compound, space group, functional, hyperbolic window width [eV], average interband ε₂ between 800 and 2500 nm
CaIrIn, Pnma, r²SCAN, 0.00, 30
Rh2WIn, "P4/mmm, no. 123", r²SCAN, 0.00, 32
Rh3In2Sb, "Cmcm, no. 63", r²SCAN, 0.00, 35
AgGa8Al2, P4/mmm, r²SCAN, 0.00, 95